Within r2SCAN meta-GGA, NaFeS3 (space group R-3) is found to have a bulk modulus of 44 GPa.
Within rVV10, SrPb2O2Cl2 (space group C2/m) is found to have a bulk modulus of 29 GPa.
Within GGA-PBEsol, GeSi3 (space group Fmm2) is found to have a bulk modulus of 80 GPa.
Within SevenNet-l3i5 (machine-learned potential), ZrNi6P4 (space group P-6m2) is found to have a bulk modulus of 206 GPa.
BaSr2Zn (space group P4/mmm) was studied in GGA-PBEsol, where its bulk modulus equals 16 GPa.
Al3NP2 (space group Imm2) was studied in GGA-PBEsol, where its bulk modulus equals 110 GPa.
Within PET-MAD-S 1.6 (machine-learned potential), HfTi2Zr6Ag3 (space group Cmmm) (remark: doubtful: it relaxed to a cell whose proportions differ from the given one's by over 8%) is found to have a bulk modulus of 93 GPa.
Within rev-vdW-DF2, InBNAs (space group Amm2) is found to have a bulk modulus of 68 GPa.
CaZnAl (space group Imma) was studied in PET-OMAD-S (machine-learned potential), where its bulk modulus equals 52 GPa.
Within GGA-PBEsol, Nb4Ni4SiGe3 (space group I4mm) is found to have a bulk modulus of 208 GPa.
Within PET-OMAD-S (machine-learned potential), TaNi3 (space group Fmmm) is found to have a bulk modulus of 225 GPa.
Within GGA-PBEsol, TiOsIrAl (space group F-43m) is found to have a bulk modulus of 261 GPa.